Cd5HgTe6 (space group C2), (100) surface, 20.7 Å film
functional: HSE06
electron affinity χ: 4.05 eV

RuFeAl2 (space group Fm-3m)
functional: PBEsol
remark: without LO-TO splitting
ω_max(Γ): 344 cm^-1

TaMo3Se4Te4 (space group Cm, No. 8), neutral molybdenum vacancy (V_{Mo}) (site 1 of 3), simulation box of 24 atoms
functional: r2SCAN
density of states N(E) averaged over approximately EF ± 0.4 eV: 0.455 states/eV per atom

Zn25Cd2 (space group Cm, No. 8), distant pair
functional: LDA
remark: doubtful: the cells may differ in a second way, such as a distortion that only some of them made, so their differences needn't come from the stated change
density of states N(E) averaged over approximately EF ± 0.4 eV: 0.218 states/eV per atom

Sr2ZnAsBi (space group Cmc21, No. 36), neutral bismuth vacancy (V_{Bi}), 30 atoms per supercell, pure elements as reference
functional: PBEsol
remark: doubtful
formation energy: 2.50 eV

wurtz-stannite Ag2CdGeS4
functional: HSE06
median ħω of optical transitions: 6.709 eV

Au6AgIn2, slab model of the (100) surface, thickness ~9 Å, Cu replacing the outermost In atoms
functional: HSE06
density of states N(E) averaged over approximately EF ± 0.2 eV: 0.242 states/eV per atom

Mn3Sn(10-10) surface (space group P63/mmc, No. 194), 9.3-Å-thick slab
functional: PBEsol
remark: doubtful
average nearest-neighbor distance: 2.422 Å
distance between the top and bottom atomic planes of the slab: 8.102 Å
minimum atomic pair distance r_min: 2.295 Å

Ag3CdHg2P3S12 (space group C2, No. 5)
functional: LMBJ
computed E_gap: 2.54 eV

Heusler HfCo2Al, neutral antisite cobalt on the aluminum sublattice (Co_{Al}), 32 atoms per supercell, pure elements as reference
functional: MACE-MPA-0 (machine-learned potential)
formation energy: 2.14 eV

SrTi2Nb2O6 (space group P4/mmm)
functional: HSE06
computed ε(lowest unoccupied) − ε(highest occupied): 0.152 eV

SrMg6Al2 (space group P4/mmm, No. 123), neutral magnesium vacancy (V_{Mg}) (site 1 of 3), simulation box of 72 atoms
functional: r2SCAN
density of states N(E) averaged over approximately EF ± 0.4 eV: 0.419 states/eV per atom

MgNi6Ge6 (space group P6/mmm), (10-11) surface, 7.6 Å film
functional: r2SCAN+rVV10
γ_surf: 1.40 J/m^2

HgAl2SnO6 (space group R-3, No. 148)
functional: r2SCAN
electron effective mass: 0.33 m_e

Mg2Zn3Se2Te3 (space group R3m), (11-20) surface, 8.5 Å film
functional: r2SCAN
ionization energy: 5.69 eV

Li4NbFe3O12 (space group P2, No. 3), neutral iron vacancy (V_{Fe}) (site 2 of 3), 40 atoms per supercell, pure elements as reference
functional: r2SCAN
remark: not the ground state; doubtful
formation energy: 10.05 eV